Computed values

LaPd3Ga4 [#123]; DFT (r2SCAN); 5d-projected local density of states at the Fermi level per eV per lanthanum atom 0.82; 4f-projected local density of states at the Fermi level per eV per lanthanum atom 0.10; 4d-projected local density of states at the Fermi level per eV per palladium atom 0.22; 4s-projected local density of states at the Fermi level per eV per gallium atom 0.062; 4p-projected local density of states at the Fermi level per eV per gallium atom 0.42
Mg4Pd15Sn [#123]; DFT (r2SCAN); 4d-projected local density of states at the Fermi level per eV per palladium atom 0.91; 5s-projected local density of states at the Fermi level per eV per tin atom 0.13; 5p-projected local density of states at the Fermi level per eV per tin atom 0.20
ScCoIn2 [#63]; DFT (r2SCAN); 3d-projected local density of states at the Fermi level per eV per scandium atom 0.49; 3d-projected local density of states at the Fermi level per eV per cobalt atom 0.35; 5s-projected local density of states at the Fermi level per eV per indium atom 0.026; 5p-projected local density of states at the Fermi level per eV per indium atom 0.18
YbAuAl [#62]; DFT (r2SCAN); 5d-projected local density of states at the Fermi level per eV per ytterbium atom 0.46; 4f-projected local density of states at the Fermi level per eV per ytterbium atom 1.04; 5d-projected local density of states at the Fermi level per eV per gold atom 0.073; 3p-projected local density of states at the Fermi level per eV per aluminum atom 0.50
Ca6AgAu2 [Immm]; DFT (r2SCAN); 3d-projected local density of states at the Fermi level per eV per calcium atom 0.58; 4d-projected local density of states at the Fermi level per eV per silver atom 0.024; 5d-projected local density of states at the Fermi level per eV per gold atom 0.037
Cs5Mn2S6 [#15]; r²SCAN+rVV10; 3d-projected local density of states at the Fermi level per eV per manganese atom 1.42; 3p-projected local density of states at the Fermi level per eV per sulfur atom 0.82
CaInSn4 [#65]; DFT (r2SCAN); 3d-projected local density of states at the Fermi level per eV per calcium atom 0.32; 5s-projected local density of states at the Fermi level per eV per indium atom 0.12; 5p-projected local density of states at the Fermi level per eV per indium atom 0.33; 5s-projected local density of states at the Fermi level per eV per tin atom 0.071; 5p-projected local density of states at the Fermi level per eV per tin atom 0.42
Ca3Mn2Ir2O12 [P1]; r²SCAN+U; 3d-projected local density of states at the Fermi level per eV per calcium atom 0.016; 3d-projected local density of states at the Fermi level per eV per manganese atom 0.25; 5d-projected local density of states at the Fermi level per eV per iridium atom 0.59; 2p-projected local density of states at the Fermi level per eV per oxygen atom 0.12